Simulation summary

surface reaction AlBr2Cl_ads → AlBrCl_ads + Br_ads on Al3Sc(111), Al/Sc termination
functional: r2SCAN+rVV10//rev-vdW-DF2
remark: this method puts whole depositions too far uphill
surface reaction energy ΔE, each adsorbate in its own cell: -0.23 eV

clean W(110), (cyclopentadienyl)tris(dimethylamido)hafnium adsorbed on a full inhibitor layer of methanethiol (bound by MeSH → CH3S* + ½ H2; 8.1 per nm²), 1.48 nm² cell, gas at 10 Pa
functional: transition-state theory on optB88-vdW//r2SCAN+rVV10
remark: not checked against measurements; with estimated vibrations
common logarithm of the fraction of sites occupied by the intact molecule at equilibrium at 250 °C, disregarding reactions: -7.4

unsupported (101) nanosheet comprising 8 cationic layers of orthorhombic Pca21-Hf0.5Zr0.5O2, polar axis c, Hf and Zr in alternate planes, with 2 × (O replaced by 2 F) on each face per 37 Å² cell
functional: r2SCAN+rVV10
remark: not checked against measurements; it may have no barrier to the lower form; only metastable
vacuum level on the side the polarization points toward minus that on the opposite side: -1.82 eV
Δ(E_vac − E_VBM) relative to the bare film (bulk VBM, mean of the two faces): 2.19 eV

adlayer of Cp on N-terminated ε-TaN(10-11), 1.96 nm² cell
functional: r2SCAN+rVV10//rev-vdW-DF2
remark: not checked against measurements
E_f per adsorbate at 3.6 nm⁻² (average, referenced to CH4(g) and H2(g)): 4.51 eV

Ga dangling bond (backed by three N) with added Cl near the interface of Al2O3 on Al0.25Ga0.75N(0001), 0.8 Å into the Al0.25Ga0.75N from interface 1, the Ga face, (0001), of Al0.25Ga0.75N against Al2O3
functional: HSE06
remark: one site in one model; this method missed its lab check
a_iso (35Cl, atom with the most spin, q = +1): 65.4 MHz

the gas-phase reaction SiH3OCH(CH3)2 → SiHOCH(CH3)2 + H2
functional: ωB97M-V//PBE0-D3(BJ)
remark: this method missed its lab check on main-group barriers
transition-state enthalpy relative to reactants at 298 K, one step: 261.9 kJ mol⁻¹

m-HfO2, complex of hydrogen at an interstitial site and a lanthanum-for-hafnium substitution, charge -1, spin 1/2, about C1 symmetry, nucleus: Hf with 7 O at 2.07 to 2.27 Å, 3.15 Å from the atom with the most spin
functional: r2SCAN on HSE06 geometries
remark: hardly checked against measurements for such a metal; this charge is never the stable one; the orbital term is left out, and may be large; the isotropic part lacks core polarization
isotropic hyperfine coupling constant of ¹⁷⁷Hf: -26.3 MHz
¹⁷⁷Hf anisotropic hyperfine parameter b (A∥ = a + 2b): 5.76 MHz

reaction GaF3(g) + e⁻ → GaF2⁺(g) + F(g) + 2e⁻
functional: CCSD(T)//ωB97X-D3(BJ)
remark: not checked against measurements
Eth (thermochemical, 0 K): 14.48 eV

Zn_Al substitutional defect at the (112) symmetric [1-10]-tilt grain boundary in θ-CuAl2, one solute atom per 0.83 nm²
functional: RPBE
remark: not checked against measurements; the fracture surfaces are metastable
Rice-Wang ΔW_sep per solute, most favorable free-surface site on either side of the fracture (< 0 embrittling): -0.18 eV

amorphous InGaZnO4, Ga atom (neighbours O at 1.83, 1.86, 1.88 and 1.89 Å; nearest metal Ga at 3.10 Å; 2.83 Å from the defect) at interstitial H (charge 0; as H on metal; nearest metals Zn at 1.8 Å, Ga at 2.5 Å, Ga at 2.6 Å, Ga at 2.8 Å and Zn at 2.9 Å)
functional: LAK on r2SCAN geometries
remark: a learned potential made the glass; the structure isn't a minimum in HSE06; this form is never the stable one in HSE06
l = 0 component of the spin population in the atom's PAW augmentation sphere: -0.001 electrons
spin-up minus spin-down p occupancy of the atom's PAW sphere: -0.002 electrons
local d spin magnetization in the PAW sphere: 0.000 electrons

beta-Ga2O3 (C2/m), H on O's site, threefold (two tetrahedral Ga neighbors) O site, charge +1, no free-carrier scattering, 1e20 defects/cm³
functional: HSE06 (partly with r2SCAN force constants) + T-matrix and Boltzmann transport
remark: the same calculation in r2SCAN missed its lab check on dopants that give free carriers; the defect's scattering is probably a little low; the longest shear waves are probably too slow
average defect scattering rate of 1 THz phonons from the force-constant difference alone: 0.18 ns⁻¹

dissociative electron capture by gaseous AlHBr2 to give AlBr2 + H⁻
functional: CCSD(T)//ωB97X-D3(BJ)
remark: not checked against measurements
Eth (thermochemical, 0 K): 2.80 eV

gas-phase abstraction Pt(MeCp)(CH3)3 + OH → Pt(cyclo[C(CH2)CHCHCHCH])(CH3)3 + H2O
functional: r2SCAN-D4//ωB97X-D3(BJ)
remark: the same calculation in ωB97M-V missed its lab check on activation energies
enthalpy of the doublet transition state relative to the separated reactants at 298 K: -33.0 kJ mol⁻¹

aqueous conversion of [MoO2(C3H3O4)2(H2O)] (distorted octahedral, singlet, ligand bound by 3 carboxyl O, protonated at carboxyl O ×2) to [MoO2(C3H3O4)2] (octahedral, singlet, ligand bound by 4 carboxyl O, protonated at carboxyl O ×2), balanced by liquid water; ligand, in any protonation state: malonate
functional: LC-ωPBE-D3(BJ)/SMD//B3LYP-D4 with no outer waters
remark: not checked against measurements
standard ΔG at 25 °C: -8.8 kJ mol⁻¹

surface reaction CF(a) → C(a) + F(a) on the Ir(211) facet
functional: harmonic transition-state theory on r2SCAN+rVV10//rev-vdW-DF2
remark: the same calculation in rev-vdW-DF2 missed its lab check on barriers
log₁₀ of the forward rate constant kf (s⁻¹) at 200 °C: 2.6
log₁₀ of the forward rate constant kf (s⁻¹) at 300 °C: 4.5
log₁₀ of the forward rate constant kf (s⁻¹) at 400 °C: 5.8
base-10 logarithm of the per-site reverse rate constant in s⁻¹ at 300 °C and unit coverages: 1.0

bare MgO(100), surface O atom (bonded to 5 Mg; level with the surface's top heavy atom; one of 16 alike)
functional: PBEsol ΔSCF on r2SCAN+rVV10 geometries
EB(O 1s) (E_vac = 0, calibrated to one experimental line): 533.90 eV
EB(O 1s) − EB(substrate O 1s): -0.14 eV